crystal & system & theory & remark & result \\
\hline
symmetric Σ17 (530) [001] tilt grain boundary in face-centered cubic rhodium & - & PBEsol & not checked against measurements & work of separation of the interface 4.29 J/m² \\
twin boundary on (437̄1) in WC-type TaN & - & r2SCAN & not checked against measurements; a lower structure may exist & work of separation of the interface 3.89 J/m² \\
Σ27 (115)[1-10] symmetric tilt grain boundary in diamond-cubic C & - & r2SCAN & not checked against measurements; a lower structure may exist & work of separation of the interface 7.95 J/m² \\
Σ79 (10 7 3)[-111] symmetric tilt grain boundary in fcc Cu & - & PBEsol & not checked against measurements & work of separation of the interface 2.91 J/m² \\
Σ13 (510)[001] symmetric tilt grain boundary in C11b WSi2 & - & PBEsol & not checked against measurements & work of separation of the interface 4.34 J/m² \\
BCC W asymmetric tilt GB (Σ3, GB planes (778̄)/(1̄1̄4), tilt axis [11̄0]) & - & r2SCAN & not checked against measurements & work of separation of the interface 6.61 J/m² \\
Σ41 (443)[1-10] symmetric tilt grain boundary in CsCl-type RuAl & - & r2SCAN & not checked against measurements & work of separation of the interface 4.23 J/m² \\
interface between two C11b MoSi₂(110) slabs with an interlayer of 2.8 N atoms per nm² & stacking from bottom to top, close-packed rows parallel & PBEsol & the same calculation in r2SCAN missed its lab check; an idealized interface & interface-stack work of separation, weakest plane 3.12 J/m² \\
Σ19 (532)[-111] symmetric tilt grain boundary in diamond-cubic Ge & - & PBEsol & not checked against measurements; a lower structure may exist; the cut leaves faces that lie above the crystal's plain ones; may depend on the cell's size & work of separation of the interface 1.63 J/m² \\
the hcp Ru(0001) / 3.5 Si atoms per nm² / hcp Ru(0001) junction & listed from the bottom up, close-packed rows parallel & PBEsol & the same calculation in r2SCAN missed its lab check; an idealized interface; the parted faces rebuild & interface-stack work of separation, weakest plane 5.35 J/m² \\
the bcc Mo(110) / 45.2 O atoms per nm² / fcc Cu(111) junction & listed from the bottom up, matched at 11:14 surface cells, strained by up to 1.7%, each crystal's close-packed rows turned from the last one's by 4° & r2SCAN & this method missed its lab check; an idealized interface; a lower structure may exist & interface-stack work of separation, weakest plane 0.76 J/m² \\
Mo-Mo contact between bcc (110) faces with interfacial F at 3.6 at/nm² & stacking from bottom to top, close-packed rows parallel & RPBE & the same calculation in r2SCAN missed its lab check; an idealized interface & interface-stack work of separation, weakest plane 3.27 J/m² \\
Σ37 (610)[001] symmetric tilt grain boundary in fcc Au & - & PBEsol & not checked against measurements; a lower structure may exist & work of separation of the interface 1.94 J/m² \\
the Σ41 (540)[001] symmetric tilt grain boundary in rock-salt TiN & - & RPBE & not checked against measurements; a lower structure may exist & work of separation of the interface 1.94 J/m² \\
Si-terminated fluorite CoSi₂(111) joined to a like-terminated fluorite CoSi₂(111) slab through 3.3 × 10¹⁴ atoms cm⁻² of fluorine & lower layer first, close-packed directions parallel, aligned electrodes & PBEsol & the same calculation in r2SCAN missed its lab check; an idealized interface & interface-stack work of separation, weakest plane 2.28 J/m² \\
the (301)[010] symmetric tilt grain boundary in rutile TiO2 & - & HSE06 & not checked against measurements; may depend on the cell's size & work of separation of the interface 1.78 J/m² \\
CsCl-type IrAl Σ3 (445̄)/(2̄2̄7)[11̄0] asymmetric tilt grain boundary & - & PBEsol & not checked against measurements & work of separation of the interface 4.47 J/m² \\
bcc Ta symmetric tilt GB (Σ57, rotation axis [11̄0], GB plane (774)) & - & r2SCAN & not checked against measurements & work of separation of the interface 4.29 J/m² \\
Σ51 (551)[1-10] symmetric tilt grain boundary in rock-salt TaC & - & RPBE & not checked against measurements & work of separation of the interface 4.33 J/m² \\
(1̄01) interface between twin-related β-Ga₂O₃ domains & - & r2SCAN & not checked against measurements & work of separation of the interface 1.86 J/m² \\
the (32-51) twin boundary in WC-type WC & - & RPBE & not checked against measurements; a lower structure may exist; may not be converged & work of separation of the interface 3.58 J/m² \\
the (401)[010] symmetric tilt grain boundary in rutile SnO2 & - & PBEsol & not checked against measurements; a lower structure may exist; the cut leaves faces that lie above the crystal's plain ones & work of separation of the interface 2.01 J/m² \\
Σ3 (112)[1-10] symmetric tilt grain boundary in bcc Fe & - & r2SCAN & not checked against measurements; r2SCAN probably overstates its magnetism & work of separation of the interface 4.91 J/m² \\
bcc-W(110)/O/fcc-Cu(111) heterostructure with oxygen at an areal density of 3 atoms/nm² & bottom-up sequence, lattice matching 14:18 (surface cells), largest strain 1.3%, in-plane rotation of close-packed rows 6° per successive crystal & RPBE & the same calculation in r2SCAN missed its lab check; an idealized interface & interface-stack work of separation, weakest plane 1.84 J/m² \\
interface formed by two C54-structured TiSi₂ (001) surfaces separated by a layer of carbon (6.8 atoms/nm²) & close-packed rows parallel across the stack, lowermost layer listed first, axes a, b, c in order of increasing length & PBEsol & the same calculation in r2SCAN missed its lab check; an idealized interface; a lower structure may exist & interface-stack work of separation, weakest plane 2.46 J/m² \\
twin boundary on (415̄2) in WC-type MoP & - & RPBE & not checked against measurements & work of separation of the interface 2.37 J/m² \\
Σ3 (112)[1-10] symmetric tilt grain boundary in bcc Nb & - & RPBE & not checked against measurements & work of separation of the interface 4.19 J/m² \\
(224̄3) symmetric tilt boundary about the [11̄00] axis in hexagonal close-packed Os & - & RPBE & not checked against measurements & work of separation of the interface 4.86 J/m² \\
(1̄03) TB in monoclinic HfO₂ & - & HSE06 & not checked against measurements; a lower structure may exist; may depend on the cell's size & work of separation of the interface 2.09 J/m² \\
coincidence interface of RhAl(110) with O-terminated α-quartz SiO2(0001) & 10:6 lattice match, 0° rotation, strains of 0.9% and -1.1% in SiO₂ & r2SCAN+rVV10 & the same calculation in r2SCAN missed its lab check; an idealized interface; a lower structure may exist; the partner has distorted; the bare oxygen-rich face may have a lower form; its electronic or magnetic state is unsure & work of separation for cleavage at the interface, each surface retaining its interfacial atoms 5.46 J/m² \\
Σ21 (541)[-111] symmetric tilt grain boundary in CsCl-type RhAl & - & PBEsol & not checked against measurements & work of separation of the interface 3.06 J/m² \\
Σ7 (0001) twist grain boundary in hcp Re & - & RPBE & not checked against measurements; the work of separation may be too high; may not be converged & work of separation of the interface 4.04 J/m² \\